First-principles data

[HISS] β-gallium sesquioxide (C2/m), phosphorus-for-oxygen substitution (PO), O site, CN = 3 (Ga), d_avg = 1.91 Å, M = 0 μB (q = +1), 1 μB (q = 0), metastable at q = +1 (remark: a lower electronic state was found; one charge is never the lowest (negative U); such values missed their lab check): vertical photoionization energy (electron release from charge 0) = 4.18 eV
[r²SCAN] α-quartz SiO2 (P3221), S on O's site next to Sn on Si's site, net spin 0 μB at charge 0 and 1 μB at charge -1 (remark: such energies were too low in their lab check): vertical photoionization energy (electron release from charge -1) = 3.23 eV, vertical emission energy if radiative (hole capture at charge -1) = 3.38 eV
[r²SCAN] A-lanthanum sesquioxide, cobalt-for-lanthanum substitution (CoLa), total magnetic moment 2 μB for q = -2 and 1 μB for q = -3 (remark: it has rearranged away from the named sites; such energies were too low in their lab check): vertical photoionization energy (electron release from charge -3) = 1.10 eV
[HSE] ordered Hf₀.₅Zr₀.₅O₂ (Pc), oxygen self-interstitial (Oᵢ), total magnetic moment 0 μB for q = 0 and 1 μB for q = -1 (remark: a lower electronic state was found; one charge is never the lowest (negative U); such energies were too low in their lab check): vertical photoionization energy (electron release from charge -1) = 5.59 eV
[HISS] m-hafnium(IV) oxide, magnesium–vacancy complex (MgHf–VO), O site with 3 Hf ligands, mean bond length 2.08 Å, net spin moment 1 μB when the charge is +1 and 0 μB when it is 0 (remark: one charge is never the lowest (negative U); the host also self-traps holes; such values missed their lab check): vertical photoionization energy (hole release from charge +1) = 2.95 eV
[DD-r2SCAN] MgO (Fm-3m), B on Mg's site, net spin 1 μB at charge 0 and 0 μB at charge -1 (remark: a lower electronic state was found; such values missed their lab check): vertical photoionization energy (electron release from charge -1) = 4.24 eV, vertical emission energy if radiative (hole capture at charge -1) = 4.38 eV
[HSE] tetragonal SrTiO3 (I4/mcm), Pt on Ti's site, net spin 0 μB at charge 0 and 1 μB at charge -1 (remark: depends on the cell's size; may include a distortion of the host itself; such energies were too low in their lab check): vertical photoionization energy (electron release from charge -1) = 1.51 eV, vertical emission energy if radiative (hole capture at charge -1) = 1.84 eV
[r²SCAN] corundum (aluminum(III) oxide), nickel-for-aluminum substitution (NiAl), total magnetic moment 2 μB for q = -1 and 1 μB for q = -2 (remark: such energies were too low in their lab check): vertical photoionization energy (electron release from charge -2) = 2.31 eV, vertical emission energy if radiative (hole capture at charge -2) = 4.84 eV
[r²SCAN] aluminium nitride, chromium-for-aluminum substitution (CrAl), total magnetic moment 4 μB for q = -1 and 5 μB for q = -2 (remark: such energies were too low in their lab check): vertical photoionization energy (electron release from charge -2) = 1.18 eV, vertical emission energy if radiative (hole capture at charge -2) = 3.72 eV
[HISS] carbon (Fd3̄m), aluminum–hydrogen complex (Al_{C}–Hᵢ), total magnetic moment 0 μB for q = 0 and 1 μB for q = -1 (remark: the pair isn't bound at some charges; such values missed their lab check): vertical photoionization energy (electron release from charge -1) = 3.20 eV, vertical emission energy if radiative (hole capture at charge -1) = 2.82 eV
[r²SCAN] bixbyite diindium trioxide, selenium-for-oxygen substitution (SeO), total magnetic moment 1 μB for q = +1 and 0 μB for q = 0 (remark: one charge is never the lowest (negative U); such energies were too low in their lab check): vertical photoionization energy (electron release from charge 0) = 1.58 eV
[r²SCAN] 4H-SiC (P63mc), P on C's site next to P on Si's site, on the hexagonal site of C and the quasi-cubic site of Si, net spin 0 μB at charge +2 and 1 μB at charge +1 (remark: one charge is never the lowest (negative U); the pair isn't bound at some charges; such energies were too low in their lab check): vertical photoionization energy (electron release from charge +1) = 1.29 eV, vertical emission energy if radiative (hole capture at charge +1) = 1.31 eV